Relaxed structures from a DFT study of a Si dangling bond (backed by three Si, a centre of the Pb family) near the interface of SiO2 on Si0.75Ge0.25(110) strained to Si

They can include metastable forms and reference structures, such as a clean host or a free molecule. Learned potentials proposed many of the starting structures, and made any amorphous part.

A reaction's end (Ge24H6O73Si128), relaxed in r2SCAN:
231
Lattice="10.8886 0 0 0 11.5491 0 -0.1192 0.8476 31.2664" pbc="T T T"
H 2.501 8.776 0.154
Si 1.508 4.044 0.549
Si 3.192 10.188 0.454
Si 1.522 0.259 0.641
Si 7.954 2.174 0.642
Si 7.973 6.1 0.634
Si 1.366 7.726 0.649
Si 2.878 5.963 0.676
Si 2.903 2.164 0.788
Si 6.699 4.147 0.834
Si 6.706 8.047 0.843
Si 8.071 9.945 0.8
Si 6.653 0.238 0.857
Si 0.016 0.31 2.502
Si 9.507 2.208 2.461
Si 0.028 4.125 2.461
Si 9.505 6.034 2.463
Ge 0.004 7.988 2.595
Si 9.529 9.955 2.618
Si 4.038 6.064 2.712
Si 3.957 9.935 2.658
Si 5.355 0.253 2.783
Si 4.06 2.192 2.792
Ge 5.412 4.136 2.805
Ge 5.379 8.032 2.785
Si 1.24 0.276 4.543
Si 8.167 2.205 4.465
Si 1.293 4.164 4.493
Si 8.202 6.058 4.492
Si 6.79 0.302 4.616
Ge 2.62 2.203 4.645
Si 2.672 6.052 4.6
Si 1.319 7.959 4.615
Ge 2.659 9.92 4.631
Ge 8.182 9.911 4.604
Si 6.861 4.141 4.657
Si 6.816 7.956 4.66
Si 10.852 0.255 6.508
Ge 9.467 2.179 6.481
Ge -0.018 4.159 6.494
Si 4.084 6.05 6.504
Si 9.499 6.097 6.464
Si -0.023 7.988 6.547
Si 5.461 0.264 6.559
Ge 4.079 2.214 6.591
Si 5.473 4.152 6.554
Si 5.436 7.98 6.568
Si 4.084 9.907 6.564
Si 9.514 9.898 6.578
Ge 8.126 6.068 8.424
Ge 1.346 0.273 8.47
Si 6.792 0.272 8.49
Si 2.703 2.226 8.531
Si 8.126 2.196 8.469
Si 1.336 4.113 8.48
Si 6.776 4.109 8.493
Ge 2.718 6.056 8.472
Si 1.34 8.002 8.476
Si 6.75 8.011 8.522
Si 2.741 9.88 8.502
Si 8.148 9.903 8.497
Si 9.49 2.192 10.394
Si -0.011 4.091 10.409
Si 4.077 6.09 10.43
Ge 9.544 6.067 10.4
Si 0.018 8.024 10.431
Si 9.514 9.905 10.414
Si -0.033 11.825 10.438
Ge 5.407 11.82 10.445
Si 4.013 2.207 10.467
Ge 5.418 4.129 10.459
Si 5.431 7.992 10.478
Si 4.036 9.868 10.472
Si 8.134 2.195 12.324
Si 2.68 2.191 12.397
Si 1.32 4.105 12.353
Si 6.783 4.098 12.414
Ge 2.678 6.068 12.354
Ge 8.136 6.056 12.388
Si 1.309 8.023 12.409
Si 6.745 7.996 12.436
Si 2.709 9.903 12.422
Ge 8.163 9.902 12.387
Si 1.344 11.809 12.361
Si 6.777 11.838 12.402
Si 4.057 2.174 14.308
Ge 9.52 2.219 14.257
Si 5.426 4.075 14.334
Si 0.009 4.154 14.299
Ge 4.1 6.069 14.334
Si 9.529 6.066 14.313
Si 5.42 11.828 14.325
Si -0.028 7.983 14.357
Si 5.427 8.036 14.396
Si 4.032 9.922 14.393
Si 9.486 9.868 14.377
Ge 0.017 11.784 14.351
Si 1.456 4.1 16.158
Ge 8.079 6.055 16.206
Si 2.777 2.169 16.266
Ge 8.201 2.195 16.277
Si 6.739 4.093 16.272
Si 2.728 6.036 16.268
Si 8.081 9.91 16.265
Si 1.352 11.849 16.342
Si 6.756 11.828 16.258
Ge 1.306 7.974 16.368
Si 6.693 8.021 16.392
Si 2.711 9.924 16.383
Si 0.187 4.195 18.075
Si 9.517 5.941 18.064
Si 4.111 2.18 18.22
Si 9.665 2.326 18.188
Si 5.44 4.11 18.242
Si 4.032 5.992 18.208
Si 9.411 9.969 18.177
Si 5.453 11.798 18.216
Si 10.666 7.974 18.259
Si -0.034 11.811 18.271
Si 5.29 7.945 18.37
Si 4.004 9.974 18.386
H 3.187 2.168 19.394
O 8.627 2.753 19.399
O 8.601 5.506 19.372
O 1.044 4.339 19.493
O 6.438 11.739 19.538
O 6.383 4.109 19.604
O 3.096 5.997 19.564
O 8.524 10.101 19.567
O 0.856 11.583 19.64
O 6.102 7.673 19.801
O 3.13 10.272 19.766
Si 7.961 4.129 19.948
Si 1.911 5.34 20.434
Si 0.28 7.925 20.541
Si 7.425 10.863 20.468
Si 1.777 10.648 20.593
O 1.009 6.546 21.022
O 1.082 9.253 21.017
H 9.845 7.962 21.191
Si 6.109 8.193 21.329
O 6.643 9.721 21.309
O 8.261 4.129 21.511
O 8.09 11.896 21.517
O 2.513 4.508 21.668
O 4.627 8.219 22
O 1.98 11.465 21.962
O 6.988 7.218 22.3
O 3.119 2.104 22.605
O 4.966 3.992 22.583
Si 3.37 3.696 22.741
Si 7.709 0.839 23.011
O 6.617 2.021 23.013
Si 8.731 4.603 22.961
O 9.19 6.165 23.023
Si 2.102 0.981 23.17
O 9.979 3.722 23.457
Si 8.103 7.279 23.493
O 0.723 1.694 23.639
Si 6.092 3.42 23.614
Si 4.445 8.338 23.607
O 8.419 8.873 23.669
O 9.045 1.276 23.778
O 7.38 4.376 23.849
O 7.021 11.17 23.787
O 3.2 9.277 23.982
Si 10.225 2.292 24.181
O 4.124 6.862 24.216
O 5.819 8.93 24.247
O 2.939 4.075 24.266
Si 7.227 9.719 24.417
O 2.691 11.774 24.48
H 0.361 9.213 24.837
O 0.782 10.075 24.834
Si 2.382 10.261 24.978
O 5.337 3.269 25.05
O 7.826 6.852 25.053
Si 3.89 3.803 25.56
O 10.137 2.535 25.788
Si 3.62 6.699 25.752
O 2.017 6.969 25.858
O 7.582 9.935 25.979
O 10.3 7.152 26.114
O 9.081 4.885 26.343
O 4.006 5.234 26.32
Si 8.817 6.48 26.284
H 6.641 0.721 26.466
O 3.23 2.687 26.505
O 2.856 10.006 26.512
O 4.389 7.846 26.579
Si 0.811 7.025 26.929
Si 9.471 3.437 26.956
Si 6.754 10.911 26.994
O 5.3 10.279 27.206
Si 4.07 9.267 27.288
O 8.133 2.802 27.625
O 8.151 7.06 27.634
O 1.402 1.275 27.825
Si 2.663 2.271 27.948
O 0.89 5.743 27.883
O 0.992 8.291 27.907
O 10.486 3.572 28.214
O 7.473 10.931 28.441
O 9.88 12.04 28.559
O 2.184 3.615 28.726
O 9.652 9.44 28.691
O 3.795 1.502 28.813
Si 0.803 4.449 28.824
O 3.846 8.864 28.844
O 7.456 4.973 28.941
Si 7.474 3.373 28.994
Si 7.446 6.571 28.996
Si 0.55 12.111 28.995
O 5.931 2.921 29.073
O 5.922 7.129 29.076
Si 0.315 9.168 29.06
Si 8.926 10.837 29.088
O 1.088 10.586 29.173
Si 4.769 7.978 29.843
Si 4.829 2.093 29.903
O 8.317 2.905 30.311
O 8.321 7.031 30.294
O 0.664 1.315 30.425
O 0.556 4.856 30.373
O 0.389 8.467 30.524
O 5.603 0.952 30.746
O 3.782 6.972 30.651
O 8.861 10.906 30.697
O 5.524 8.99 30.848
O 3.998 3.035 30.923
H 5.605 5.035 30.984

A reaction's end (Ge24H6O73Si128), relaxed in HSE06:
231
Lattice="10.8886 0 0 0 11.5491 0 -0.1192 0.8476 31.2664" pbc="T T T"
H 2.418 8.806 0.25
Si 3.221 10.196 0.461
Si 1.509 4.039 0.561
Si 7.968 6.102 0.646
Si 1.543 0.258 0.674
Si 7.956 2.18 0.667
Si 2.879 5.957 0.682
Si 1.349 7.701 0.654
Si 2.907 2.17 0.809
Si 8.058 9.949 0.808
Si 6.649 0.248 0.88
Si 6.701 4.15 0.855
Si 6.699 8.047 0.857
Si 0.02 0.311 2.516
Si 9.512 2.209 2.478
Si 0.026 4.128 2.47
Si 9.5 6.032 2.474
Ge -0.004 7.987 2.606
Si 9.528 9.96 2.618
Si 4.035 6.069 2.72
Si 3.954 9.947 2.677
Si 5.355 0.258 2.805
Si 4.066 2.197 2.808
Ge 5.414 4.145 2.825
Ge 5.372 8.041 2.8
Si 8.169 2.208 4.475
Si 1.292 4.169 4.497
Si 8.203 6.06 4.5
Si 1.235 0.279 4.554
Si 6.795 0.306 4.629
Si 2.671 6.054 4.606
Si 1.319 7.96 4.622
Ge 2.655 9.925 4.647
Ge 8.184 9.914 4.608
Ge 2.617 2.207 4.653
Si 6.867 4.144 4.671
Si 6.818 7.957 4.669
Si 10.851 0.256 6.516
Ge 9.468 2.182 6.488
Ge -0.018 4.163 6.499
Si 4.087 6.053 6.504
Si 9.501 6.103 6.467
Si 5.465 0.266 6.566
Ge 4.082 2.217 6.596
Si 5.475 4.156 6.56
Si -0.022 7.991 6.551
Si 5.437 7.982 6.573
Si 4.089 9.909 6.572
Si 9.516 9.899 6.582
Ge 8.126 6.073 8.423
Ge 1.35 0.274 8.473
Si 6.796 0.274 8.492
Si 2.704 2.23 8.534
Si 8.126 2.199 8.472
Si 1.338 4.116 8.482
Si 6.777 4.111 8.495
Ge 2.72 6.06 8.471
Si 1.343 8.007 8.475
Si 6.75 8.017 8.525
Si 2.745 9.882 8.505
Si 8.149 9.906 8.497
Si 9.491 2.194 10.392
Si -0.009 4.091 10.408
Si 4.08 6.095 10.427
Ge 9.549 6.07 10.396
Si 0.022 8.03 10.427
Si 9.516 9.907 10.41
Si -0.033 11.827 10.436
Ge 5.407 11.821 10.445
Si 4.012 2.209 10.466
Ge 5.417 4.132 10.458
Si 5.433 7.995 10.478
Si 4.038 9.867 10.472
Si 8.136 2.198 12.317
Si 1.322 4.106 12.347
Ge 2.677 6.072 12.348
Si 2.679 2.192 12.391
Si 6.786 4.098 12.409
Ge 8.138 6.059 12.382
Si 1.309 8.029 12.402
Si 6.746 7.998 12.433
Si 2.711 9.906 12.417
Ge 8.165 9.904 12.383
Si 1.347 11.809 12.353
Si 6.779 11.841 12.399
Ge 9.526 2.221 14.246
Si 4.059 2.174 14.295
Si 5.425 4.074 14.321
Si 0.014 4.158 14.291
Ge 4.104 6.072 14.327
Si 9.536 6.069 14.303
Si -0.024 7.985 14.348
Ge 0.02 11.783 14.342
Si 5.421 11.829 14.317
Si 5.429 8.041 14.392
Si 4.034 9.925 14.385
Si 9.488 9.867 14.372
Si 1.464 4.101 16.144
Si 6.744 4.092 16.249
Ge 8.077 6.059 16.188
Si 6.757 11.828 16.246
Si 2.783 2.17 16.25
Ge 8.204 2.195 16.263
Si 2.731 6.038 16.261
Si 8.08 9.911 16.255
Si 1.36 11.851 16.327
Ge 1.306 7.975 16.358
Si 6.691 8.024 16.387
Si 2.713 9.926 16.369
Si 9.519 5.938 18.043
Si 0.194 4.198 18.058
Si 4.121 2.18 18.196
Si 9.675 2.329 18.169
Si 5.452 4.105 18.215
Si 4.041 5.983 18.196
Si 10.658 7.976 18.242
Si 9.412 9.977 18.163
Si -0.028 11.815 18.25
Si 5.454 11.795 18.201
Si 5.284 7.946 18.365
Si 4 9.977 18.372
O 8.608 5.497 19.349
H 3.2 2.176 19.37
O 8.648 2.752 19.386
O 1.046 4.342 19.475
O 6.432 11.727 19.524
O 6.398 4.097 19.569
O 3.118 5.963 19.555
O 8.533 10.122 19.553
O 0.859 11.591 19.617
O 3.127 10.286 19.748
O 6.087 7.679 19.798
Si 7.972 4.123 19.925
Si 1.917 5.334 20.419
Si 0.285 7.925 20.519
Si 7.425 10.865 20.455
Si 1.773 10.655 20.572
O 1.029 6.554 20.989
O 1.082 9.257 20.979
H 9.86 7.953 21.186
Si 6.112 8.195 21.325
O 6.655 9.716 21.291
O 8.26 4.129 21.488
O 8.075 11.9 21.509
O 2.495 4.508 21.666
O 1.953 11.461 21.949
O 4.638 8.225 22.006
O 6.992 7.223 22.295
O 3.074 2.1 22.587
O 4.941 3.963 22.571
Si 3.345 3.683 22.734
Si 8.71 4.594 22.944
Si 7.693 0.826 23.005
O 6.603 2.006 23.016
O 9.176 6.151 23.017
Si 2.069 0.973 23.158
O 9.944 3.704 23.453
Si 8.1 7.27 23.494
O 0.692 1.678 23.637
Si 6.071 3.406 23.601
Si 4.453 8.339 23.61
O 8.422 8.86 23.672
O 9.023 1.259 23.783
O 7.351 4.374 23.815
O 7.009 11.15 23.768
O 3.224 9.293 23.981
Si 10.197 2.279 24.181
O 4.104 6.87 24.215
O 2.927 4.058 24.261
O 5.832 8.907 24.254
Si 7.232 9.709 24.413
O 2.672 11.777 24.466
H 0.397 9.183 24.828
O 0.801 10.05 24.841
O 5.325 3.263 25.04
Si 2.395 10.264 24.976
O 7.833 6.842 25.054
Si 3.881 3.795 25.551
Si 3.607 6.695 25.749
O 10.111 2.53 25.787
O 2.006 6.957 25.87
O 7.593 9.947 25.967
O 10.295 7.13 26.133
O 9.06 4.875 26.349
O 3.999 5.228 26.302
Si 8.81 6.469 26.293
H 6.615 0.716 26.451
O 3.228 2.686 26.508
O 2.885 10.018 26.506
O 4.375 7.836 26.581
Si 0.805 7.026 26.945
Si 9.466 3.435 26.963
Si 6.761 10.912 26.984
O 5.326 10.251 27.217
Si 4.082 9.26 27.289
O 8.14 7.049 27.641
O 8.143 2.802 27.658
O 1.421 1.27 27.86
O 0.895 5.766 27.923
O 0.981 8.306 27.9
Si 2.673 2.278 27.956
O 10.501 3.586 28.199
O 7.497 10.956 28.419
O 9.903 12.044 28.592
O 2.19 3.625 28.719
O 9.656 9.45 28.709
O 3.813 1.527 28.82
Si 0.809 4.453 28.832
O 3.856 8.858 28.844
Si 7.486 3.378 29.024
O 7.463 4.974 28.964
Si 7.443 6.57 29.009
Si 0.571 12.105 29.028
O 5.947 2.929 29.109
O 5.92 7.12 29.089
Si 0.317 9.169 29.069
Si 8.932 10.847 29.096
O 1.097 10.578 29.197
Si 4.832 2.111 29.925
Si 4.77 7.973 29.85
O 8.326 2.919 30.342
O 8.311 7.033 30.309
O 0.565 4.835 30.385
O 0.687 1.299 30.458
O 0.392 8.452 30.523
O 3.778 6.976 30.659
O 8.83 10.909 30.699
O 5.588 0.97 30.779
O 3.99 3.049 30.935
O 5.524 8.978 30.858
H 5.605 5.033 31.007
